First-principles data

[PBEsol] Ni2CoMn (Pmmm, #47), +1.5% isotropic strain within the (010) plane: DOS near EF (about ±0.4 eV) = 1.269 states/eV per atom, largest single-site spin moment (m_max) = 2.926 μ_B, strain energy per atom = 3.497 meV atom⁻¹, average in-plane normal stress (+ tensile, − compressive) = 3.484 GPa
[PBE] Ni2PI (R-3m, #166): ρ_calc = 6.902 g/cm^3, mean nearest-neighbour distance = 2.440 Å, a-axis length = 3.660 Å, c-axis lattice parameter = 17.13 Å, ⟨d⟩ from the Ni site to its 3 NNs = 2.289 Å
[MACE-MPA-0 (machine-learned potential)] NiPd2Si6 (Immm, #71) (remark: without LO-TO splitting): top zone-centre optical mode = 315 1/cm
[PBE] HfMn4Al8 (I4/mmm), +2.25% shear strain between [110] and [001]: DOS near EF (about ±0.4 eV) = 0.666 states/eV per atom, strain energy per atom = 1.815 meV atom⁻¹, shear stress σs = 1.826 GPa
[GFN1-xTB (tight binding)] In6PAs5 (P3m1, #156): V/N = 27.8 Å^3/atom
[MACE-MPA-0 (machine-learned potential)] ZrBaGe2 (Pmn21, #31), -1% uniaxial deformation along [010]: strain energy per atom = 0.524 meV atom⁻¹, uniaxial stress (tension positive) = -0.689 GPa
[PET-MAD-S 1.6 (machine-learned potential)] PbSi4C5 (R3m, #160) (remark: without LO-TO splitting): top zone-centre optical mode = 890 1/cm
[PBE0@PBE] CdHgS2 (P3m1): calculated bandgap = 1.86 eV
[PBE+D3(BJ)] Sb4Se3S3 (Pmn21): electron band mass = 0.45 m_0
[PBE] W5Te8 (P-3m1, #164): calculated bandgap = 0.00 eV
[r2SCAN] AlAuSSe (Cc, #9): electron band mass = 0.47 m_0
[PET-MAD-S 1.6 (machine-learned potential)] Ag2GaAlS4 (Ama2): ΔHf = -0.69 eV per atom